{"compound": "InGa2CrSe6", "space_group": "C2/c", "method": "r2SCAN", "electrons per atom (filled shells, Cr 3d)": 4.7, "band centre from the valence band top (filled shells, Cr 3d) [eV]": -2.35, "electrons per atom (filled shells, Se 4p)": 4.5, "band centre from the valence band top (filled shells, Se 4p) [eV]": -2.66}
{"compound": "K2Pt(H2O2)(CN)4", "space_group": "C2/c", "method": "r2SCAN", "electrons per atom (filled shells, K 3p)": 6.0, "band centre from the valence band top (filled shells, K 3p) [eV]": -12.89, "electrons per atom (filled shells, Pt 5d)": 8.5, "band centre from the valence band top (filled shells, Pt 5d) [eV]": -3.64, "electrons per atom (filled shells, C 2p)": 2.5, "band centre from the valence band top (filled shells, C 2p) [eV]": -4.59}
{"compound": "C7H4N2O2", "space_group": "P212121", "method": "r2SCAN+rVV10", "electrons per atom (filled shells, N 2p)": 2.5, "band centre from the valence band top (filled shells, N 2p) [eV]": -5.04}
{"compound": "Rb2S5", "space_group": "P212121", "method": "r2SCAN+rVV10", "electrons per atom (filled shells, Rb 4p)": 6.0, "band centre from the valence band top (filled shells, Rb 4p) [eV]": -10.58, "electrons per atom (filled shells, S 3p)": 4.4, "band centre from the valence band top (filled shells, S 3p) [eV]": -3.11}
{"compound": "AgCuNi2F8", "space_group": "Cmmm", "method": "r2SCAN+U", "electrons per atom (filled shells, F 2p)": 5.7, "band centre from the valence band top (filled shells, F 2p) [eV]": -3.83}
{"compound": "HgSn2Bi2", "space_group": "P4/mbm", "method": "r2SCAN+rVV10", "electrons per atom (filled shells, Hg 5d)": 10, "band centre from the Fermi level (filled shells, Hg 5d) [eV]": -6.64, "electrons per atom (filled shells, Sn 5s)": 1.7, "band centre from the Fermi level (filled shells, Sn 5s) [eV]": -6.62, "electrons per atom (filled shells, Sn 5p)": 2.4, "band centre from the Fermi level (filled shells, Sn 5p) [eV]": -3.18}
{"compound": "C2H20CdN6O12S2", "space_group": "P-1", "method": "r2SCAN+rVV10", "electrons per atom (filled shells, Cd 4d)": 10, "band centre from the valence band top (filled shells, Cd 4d) [eV]": -5.95, "electrons per atom (filled shells, C 2p)": 1.8, "band centre from the valence band top (filled shells, C 2p) [eV]": -6.01, "electrons per atom (filled shells, O 2p)": 5.0, "band centre from the valence band top (filled shells, O 2p) [eV]": -3.14}
{"compound": "ordered W0.5Mo0.5Ni3", "space_group": "Pmm2", "method": "r2SCAN", "electrons per atom (filled shells, W 5d)": 5.1, "band centre from the Fermi level (filled shells, W 5d) [eV]": -3.65, "electrons per atom (filled shells, Mo 4d)": 5.4, "band centre from the Fermi level (filled shells, Mo 4d) [eV]": -3.43, "electrons per atom (filled shells, Ni 3d)": 8.8, "band centre from the Fermi level (filled shells, Ni 3d) [eV]": -2.42}
{"compound": "Fr2NaPuCl6", "space_group": "Fm-3m", "method": "r2SCAN+U", "electrons per atom (filled shells, Pu 6d)": 1.9, "electrons per atom (filled shells, Pu 5f)": 5.2, "band centre from the valence band top (filled shells, Pu 5f) [eV]": -0.54, "electrons per atom (filled shells, Cl 3p)": 5.6, "band centre from the valence band top (filled shells, Cl 3p) [eV]": -2.68}
{"compound": "La2PdSn3", "space_group": "Cm", "method": "r2SCAN", "electrons per atom (filled shells, Sn 5s)": 1.4, "band centre from the Fermi level (filled shells, Sn 5s) [eV]": -7.41, "electrons per atom (filled shells, Sn 5p)": 2.6, "band centre from the Fermi level (filled shells, Sn 5p) [eV]": -2.50}
{"compound": "Mg4Sn5", "space_group": "I4/mmm", "method": "r2SCAN", "electrons per atom (filled shells, Sn 5s)": 1.8, "band centre from the Fermi level (filled shells, Sn 5s) [eV]": -6.93, "electrons per atom (filled shells, Sn 5p)": 3.0, "band centre from the Fermi level (filled shells, Sn 5p) [eV]": -3.10}
{"compound": "Fr2Pd3Po4", "space_group": "Fmmm", "method": "r2SCAN+rVV10", "electrons per atom (filled shells, Pd 4d)": 9.2, "band centre from the valence band top (filled shells, Pd 4d) [eV]": -2.66, "electrons per atom (filled shells, Po 6p)": 4.4, "band centre from the valence band top (filled shells, Po 6p) [eV]": -2.64}